DFT results

[HSE06 on r2SCAN+rVV10 geometries] ZrO2:Al (Pca2₁, 6.25% cation-site substitution, 1.56% of O sites vacant for charge balance), (111) film at 0% biaxial strain, one quasi-random Zr30Al2O63 cell, uniform polarization reversal with oxygen crossing the cation planes, through Pbcm: computed band gap (at the transition state) = 4.9 eV
[r2SCAN+rVV10] R3c-LiTaO3, 180° wall on (10-10), the X wall, at +2% biaxial strain across the polar axis (remark: not checked against measurements): computed band gap (of a single domain, on the supercell's k-mesh) = 4.3 eV, computed band gap (with the walls, on the supercell's k-mesh) = 3.9 eV, valence band edge relative to a single domain's = 0.06 eV, conduction band edge relative to a single domain's = -0.35 eV
[DD-PBE0 on r2SCAN+rVV10 geometries] perovskite SrTiO3 supercell of 8 formula units with 2 Ti replaced by Ta and 1 Sr removed, lowest arrangement found, stress-free, space group P2 (remark: not checked against measurements): computed band gap = 3.5 eV
[HSE06 on r2SCAN+rVV10 geometries] t-Hf0.5Zr0.5O2:Y (P42/nmc) with 6.25% Y on the cation sublattice and 1.56% charge-compensating V_O on the O sublattice, clamped to the polar phase's (001) plane at 0% biaxial strain, in its own lowest orientation, one quasi-random Hf15Zr15Y2O63 cell (remark: not checked against measurements; the tetragonal cell is distorted, and is tetragonal only on average): computed band gap (counting any defect levels) = 5.8 eV
[HSE06 hybrid DFT] wurtzite AlN with Mg on 16.7% of the cation sites and Ta on 8.33% of the cation sites, stress-free, one quasi-random Al36Mg8Ta4N48 cell (remark: this method missed its lab check): computed band gap (counting any defect levels) = 3.2 eV
[r2SCAN+rVV10] wurtzite AlN alloyed with Zn and Hf at 16.7% and 16.7% of the cation sites, respectively, (0001) film at +1% biaxial strain, one quasi-random Al32Zn8Hf8N48 cell (remark: the same calculation in HSE06 missed its lab check): computed band gap (counting any defect levels) = 2.5 eV
[DD-PBE0 on r2SCAN+rVV10 geometries] TiO2/HfO2 superlattice (anatase structure, (100) orientation), 1 and 1 cation planes in turn, stress-free, space group P21/m (remark: not checked against measurements): computed band gap = 4.3 eV
[HSE06 on r2SCAN+rVV10 geometries] Li+V co-substituted rocksalt AlN (cation-site fractions: 4.17% Li, 4.17% V), stress-free, one quasi-random Al44Li2V2N48 cell (remark: this method missed its lab check): computed band gap (counting any defect levels) = 1.5 eV
[DFT-LDA] wurtzite AlN with Zr on 6.25% of the cation sites and compensating vacancies on 2.08% of the cation sites, (0001) film at +2% biaxial strain, one quasi-random Al44Zr3N48 cell (remark: the same calculation in HSE06 missed its lab check): computed band gap (counting any defect levels) = 2.5 eV
[HSE06 on r2SCAN+rVV10 geometries] P21/c monoclinic phase of HfO2 with Ti dopants occupying 12.5% of cation sites, clamped to the polar phase's (001) plane at +2% biaxial strain, in its own lowest orientation, one quasi-random Hf28Ti4O64 cell (remark: not checked against measurements): computed band gap (counting any defect levels) = 4.6 eV
[HSE06 on r2SCAN+rVV10 geometries] HfO2 in the orthorhombic Pbcn structure with 3.12% Sc and 3.12% Nb substitution on the cation sublattice, stress-free, one quasi-random Hf30ScNbO64 cell (remark: not checked against measurements): computed band gap (counting any defect levels) = 5.2 eV
[DFT-LDA] HfO2 with the monoclinic P21/c structure, Y acceptors on 12.5% of the cation sublattice, O-site vacancies (3.12%) providing charge compensation, clamped to the polar phase's (001) plane at 0% biaxial strain, in its own lowest orientation, one quasi-random Hf28Y4O62 cell (remark: not checked against measurements): computed band gap (counting any defect levels) = 3.7 eV
[HSE06 hybrid DFT] polar orthorhombic (Pca21) ZrO2 with Ge on 6.25% of the cation sites, with the dopants filling adjacent cation planes in turn, normal to the polar phase's c axis, stress-free, Zr30Ge2O64 cell (remark: not checked against measurements): computed band gap (counting any defect levels) = 5.5 eV
[DFT-LDA] ZB GaN containing 16.7% calcium and 16.7% titanium (cation basis), stress-free, one quasi-random Ga32Ca8Ti8N48 cell (remark: the same calculation in HSE06 missed its lab check): computed band gap (counting any defect levels) = 1.6 eV
[r2SCAN meta-GGA] t-Hf0.5Zr0.5O2:Dy (P42/nmc) with 12.5% Dy on the cation sublattice and 3.12% charge-compensating V_O on the O sublattice, stress-free, one quasi-random Hf14Zr14Dy4O62 cell (remark: not checked against measurements; the tetragonal cell is distorted, and is tetragonal only on average; nearer to cubic than to tetragonal; 4f levels left out): computed band gap (counting any defect levels) = 4.5 eV
[HSE06 on r2SCAN+rVV10 geometries] polar orthorhombic (Pca21) ZrO2 with Al on 6.25% of the cation sites, compensating vacancies on 1.56% of the O sites and uncompensated vacancies on 1.56% of the O sites, stress-free, one quasi-random Zr30Al2O62 cell, lowest unconstrained path found for polarization reversal in 32 formula units (remark: the saddle is unconfirmed): computed band gap (at the transition state) = 2.4 eV
[HSE06 on r2SCAN+rVV10 geometries] polar orthorhombic Hf0.5Zr0.5O2 (space group Pca2_1) with 12.5% of the cations replaced by Al and 12.5% by Ta, stress-free, one quasi-random Hf12Zr12Al4Ta4O64 cell, lowest unconstrained path found for polarization reversal in 32 formula units (remark: the saddle is unconfirmed): computed band gap (at the transition state) = 5.5 eV
[HSE06 on r2SCAN+rVV10 geometries] ZB GaN containing 25% calcium and 25% hafnium (cation basis), stress-free, one quasi-random Ga24Ca12Hf12N48 cell (remark: this method missed its lab check): computed band gap (counting any defect levels) = 2.2 eV
[HSE06 on r2SCAN+rVV10 geometries] wurtzite GaN alloyed with Zn and Hf at 12.5% and 12.5% of the cation sites, respectively, stress-free, one quasi-random Ga36Zn6Hf6N48 cell (remark: this method missed its lab check): computed band gap (counting any defect levels) = 2.5 eV
[HSE06 on r2SCAN+rVV10 geometries] polar orthorhombic (Pca21) ZrO2 with Ca on 3.12% of the cation sites and compensating vacancies on 1.56% of the O sites, (001) film at -3% biaxial strain, one quasi-random Zr31CaO63 cell, uniform polarization reversal with the polar and spacer layers swapping roles: computed band gap (at the transition state) = 5.2 eV
[HSE06 on r2SCAN+rVV10 geometries] anatase TiO2 with 1 Hf for Ti in 8 formula units, (001) film at -2% biaxial strain, space group P-4 (remark: not checked against measurements): computed band gap = 3.9 eV
[r2SCAN+rVV10] wurtzite AlN alloyed with Ca and Zr at 8.33% and 8.33% of the cation sites, respectively, (0001) film at -1% biaxial strain, one quasi-random Al40Ca4Zr4N48 cell (remark: the same calculation in HSE06 missed its lab check): computed band gap (counting any defect levels) = 2.6 eV
[DFT-LDA] Hf0.5Zr0.5O2 with the monoclinic P21/c structure, Mg acceptors on 3.12% of the cation sublattice, O-site vacancies (1.56%) providing charge compensation, clamped to the polar phase's (001) plane at 0% biaxial strain, in its own lowest orientation, one quasi-random Zr16Hf15MgO63 cell (remark: not checked against measurements): computed band gap (counting any defect levels) = 3.8 eV
[HSE06 on r2SCAN+rVV10 geometries] Al-substituted rutile TiO2 (8-f.u. supercell, 2 Al_Ti, 1 oxygen vacancy), lowest arrangement found, (001) film at +2% biaxial strain, space group Cm (remark: not checked against measurements): computed band gap = 3.8 eV
[HSE06 on r2SCAN+rVV10 geometries] ZB GaN containing 8.33% zinc and 8.33% hafnium (cation basis), stress-free, one quasi-random Ga40Zn4Hf4N48 cell (remark: this method missed its lab check): computed band gap (counting any defect levels) = 2.6 eV
[HSE06 on r2SCAN+rVV10 geometries] wurtzite Al0.67Sc0.33N with Be on 12.5% of the cation sites and compensating vacancies on 4.17% of the N sites, stress-free, one quasi-random Al26Sc16Be6N46 cell, lowest unconstrained path found for polarization reversal in 48 formula units: computed band gap (at the transition state) = 2.1 eV
[r2SCAN+rVV10] monoclinic (P21/c) HfO2, clamped to the polar phase's (011) plane at +2% biaxial strain, in its own lowest orientation (remark: not checked against measurements): computed band gap = 4.8 eV
[HSE06 on r2SCAN+rVV10 geometries] 3-layer stack of H-MoTe2 in AbA CaC AcA stacking, sites lettered from the bottom, anions in capitals (remark: not checked against measurements): computed band gap = 1.4 eV
[DFT (PBEsol)] Hf0.5Zr0.5O2:Ca (Pca2₁, 3.12% cation-site substitution, 1.56% of O sites vacant for charge balance), clamped to the polar phase's (001) plane at -1% biaxial strain, in its own lowest orientation, one quasi-random Zr16Hf15CaO63 cell (remark: not checked against measurements): computed band gap (counting any defect levels) = 3.6 eV
[HSE06 on r2SCAN+rVV10 geometries] 3L-MoSe2 with AbA/BaB/AbA stacking order, sites lettered from the bottom, anions in capitals (remark: not checked against measurements): computed band gap = 1.6 eV
[HSE06 on r2SCAN+rVV10 geometries] 180° domain wall parallel to (10-10) in AlP (wurtzite, P6_3mc), the zigzag inversion boundary IDB*, at -3% biaxial strain across the polar axis (remark: not checked against measurements; small changes of the gap are unreliable): computed band gap (of a single domain, on the supercell's k-mesh) = 2.6 eV, computed band gap (with the walls, on the supercell's k-mesh) = 2.6 eV, valence band edge relative to a single domain's = -0.02 eV, conduction band edge relative to a single domain's = 0.05 eV
[DFT (PBEsol)] aluminum-doped HfO2, antipolar orthorhombic phase (Pbca), 6.25% of cation sites doped, 1.56% of oxygen sites vacant as compensation, clamped to the polar phase's (001) plane at -1% biaxial strain, in its own lowest orientation, one quasi-random Hf30Al2O63 cell (remark: not checked against measurements): computed band gap (counting any defect levels) = 3.8 eV